monoclinic zirconia, La–H defect pair (La_Zr–H_i), charge -1, spin 1/2, about C1 symmetry, nucleus: Zr with 7 O at 2.09 to 2.27 Å, 3.32 Å from the atom with the most spin / DD-PBE0 on HSE06 geometries (remark: this charge is never the stable one) / N↑ − N↓ in the atom's Voronoi cell 0.133 electrons
•N≡Ga3 center near the interface of Al2O3 on GaN(0001), 1.0 Å into the GaN from interface 2, the N face, (000-1), of GaN against Al2O3, total charge 0, reaction: N-H → bare N + H on a nearby anion / r²SCAN + transition-state theory with a kT/h prefactor (remark: one path at one site in one model; not checked against measurements) / base-10 logarithm of the zero-point-corrected forward rate in s⁻¹ at 125 °C -5.4 / base-10 logarithm of the zero-point-corrected forward rate in s⁻¹ at 400 °C 2.3
OH-terminated α-cristobalite SiO2(101) with 4.9 single Si-OH groups per nm², band of the Si-O stretch of O bonded to La and Si (the higher in wavenumber of 2 such; one mode per cell) at the reacting site after the step La-O-H* + Hf(NMe2)4 → La-O-Hf(NMe2)3* + HNMe2 (earlier: LaCp3 binds at O-H and loses Cp as CpH, then H2O replaces the grafted group's Cp with OH, releasing CpH (twice)), simulation cell of 1.6 nm² / r²SCAN+rVV10 (remark: such values missed their lab check in r2SCAN+rVV10; other bonds also changed, which the equation doesn't show; the product may have lower forms) / harmonic vibrational wavenumber ν̃ 1037 cm⁻¹ / harmonic wavenumber with deuterium substituted for hydrogen 1030 cm⁻¹
the reaction Mo(OH)Cl4* + H* → MoCl4* + H2O* on Mo/Si-terminated tetragonal MoSi2(110) / harmonic transition-state theory on r²SCAN+rVV10//rev-vdW-DF2 (remark: the same calculation in rev-vdW-DF2 missed its lab check on barriers; the saddle is only one stage's, and another may be higher; DFT didn't follow the whole path) / 200 °C forward rate constant per site at unit coverages, log10(k/s⁻¹) -0.2 / 300 °C forward rate constant per site at unit coverages, log10(k/s⁻¹) 2.0 / 400 °C forward rate constant per site at unit coverages, log10(k/s⁻¹) 3.6 / log₁₀(k_−1/s⁻¹), reverse step, per site with θ = 1 for each reacting adsorbate, T = 300 °C 1.8